Computed values

crystal; case; method; remark; result
asymmetric Σ75 boundary between bcc Mo grains with (3 -4 0) and (2 -11 10) boundary planes, misorientation 52.2°, with an interstitial S atom; rank 49 among 93 sites, lowest MLIP energy first, solute density 0.67 nm⁻²; DFT (PBEsol); not checked against measurements; segregation energy vs. lowest-energy bulk site in Mo (E_seg < 0: bound) -0.56 eV
N diffusion along the coincidence interface of Mo(110) with N-terminated TiN(111); lattices matched 14:13 by surface cells, in-plane rotation 0.8°, TiN lattice strained to fit by 0.2% and -2.7%; DFT (PBEsol); "the same calculation in r2SCAN missed its lab check; an idealized interface"; energy of the segregated solute minus that at its most stable site in bulk Mo -1.69 eV